First-principles data

| compound | symmetry | functional | ΔHf [eV per atom] |
|---|---|---|---|
| InAsS3 | Cmc21 | r2SCAN+rVV10 | -0.4 |
| hexagonal GdBi3 intermetallic | P6_3/mmc, No. 194 | r2SCAN+rVV10 | -0.4 |